Calculated properties

Q: What does r2SCAN meta-GGA give for BaAu2P4 (Fddd)?
A: The elastic stiffness C44 is 4.6 GPa, the elastic stiffness C55 is 10.4 GPa and the elastic stiffness C66 is 55.1 GPa.

Q: What does r2SCAN meta-GGA give for Ni3Ga2 (R-3m)?
A: The ħω_p is 4.96 eV, the rms band velocity at the Fermi level is 5.55 ×10⁵ m/s, the λ × ρ_0 is 11.6 ×10⁻¹⁶ Ω m², the ω_p,min is 3.96 eV, the ħω_p (max) is 5.39 eV and the figure of merit ρλ along the optimal transport axis is 10.0 ×10⁻¹⁶ Ω m².

Q: What does r2SCAN meta-GGA give for La2Pd3InGe4 (P-4m2)?
A: The bare conduction-electron plasma energy E_p is 4.19 eV, the lowest principal unscreened plasma frequency is 2.44 eV, the position of the lowest plasmon resonance is 13.44 eV, the solar absorptance α_s (opaque) is 45 %, the visible light transmittance of a 10 nm film is 24 % and the width of the hyperbolic frequency range is 0.00 eV.

Q: What does r2SCAN meta-GGA give for Sr2CuF7 (C2/c)?
A: The net magnetization is 0.0 μ_B/atom.

Q: What does r2SCAN meta-GGA give for CaNb(BO3)2 (R-3)?
A: The linear pressure coefficient of E_g is -4.3 meV/GPa, the calculated ∂E_g/∂(ln V) is 0.51 eV, the calculated derivative of the smallest direct gap with respect to ln V is 0.52 eV, the normalized volume derivative of the magnetic moment, (V/M)(dM/dV) is 0.15 and the modulus of hydrostatic compression is 119 GPa.

Task: estimate the r2SCAN+rVV10 result for C15H16BrNO5 (P-1).
Answer: E above hull 335 meV atom⁻¹, cohesive energy 4.76 eV/atom and mass per unit volume 1.64 g/cm3

Q: What does r2SCAN meta-GGA give for SmCuSn (P63/mmc)?
A: The CIELAB lightness L* is 71, the colour parameter a* is 6, the CIELAB b* is 11 and the colour coordinate C* (CIELAB) is 13.

Task: estimate the r2SCAN+U result for MgMnF5 (P21/c).
Answer: EFG tensor eigenvalue V_zz for Mg 0.98 ×10²¹ V/m², asymmetry parameter η of the Mg EFG tensor 0.21, abs(C_Q) for Mg 4.69 MHz, highest zero-field quadrupole resonance frequency of the Mg nuclei 1.40 MHz, EFG tensor eigenvalue V_zz for Mn -5.53 ×10²¹ V/m² and asymmetry parameter η of the Mn EFG tensor 0.15

Task: estimate the r2SCAN meta-GGA result for NbCoNiRh (Pmmm).
Answer: (ρλ)_max (worst transport axis) 22.9 ×10⁻¹⁶ Ω m² and spin polarization of the current -34 %

Task: estimate the r2SCAN+rVV10 result for LaBiOTe2 (P4/nmm).
Answer: linear pressure coefficient of E_g -41.2 meV/GPa, calculated ∂E_g/∂(ln V) 2.11 eV, calculated derivative of the smallest direct gap with respect to ln V 1.57 eV and modulus of hydrostatic compression 51.3 GPa

Task: estimate the r2SCAN meta-GGA result for Ba7RhAu3 (Cm).
Answer: D(E_F) 0.65 per eV per atom

Task: estimate the r2SCAN meta-GGA result for Rb2Ga(IO3)6 (R-3).
Answer: shortest I–O bond length 1.80 Å, shortest Ga–O bond length 1.97 Å and shortest Rb–O bond length 2.97 Å

Q: What does r2SCAN meta-GGA give for Ce5Th3N8 (R-3m)?
A: The cerium 5d density of states at the Fermi energy per eV per cerium atom is 0.44, the cerium 4f density of states at the Fermi energy per eV per cerium atom is 1.55, the thorium 6d density of states at the Fermi energy per eV per thorium atom is 0.33, the thorium 5f density of states at the Fermi energy per eV per thorium atom is 0.20 and the nitrogen 2p density of states at the Fermi energy per eV per nitrogen atom is 0.040.

Task: estimate the r2SCAN+U result for Ca6MnO8 (Fm-3m).
Answer: ⟨q_Bader⟩(Ca) 1.54 e, ⟨q_Bader⟩(Mn) 1.95 e and ⟨q_Bader⟩(O) -1.40 e

Task: estimate the r2SCAN meta-GGA result for NbVIr2Sn2 (Pm).
Answer: shortest Ir–Sn bond length 2.61 Å, shortest V–Ir bond length 2.61 Å and shortest Nb–Ir bond length 2.65 Å

Task: estimate the r2SCAN meta-GGA result for Gd3NiAlS7 (P6_3).
Answer: average volume per atom 21 Å³ per atom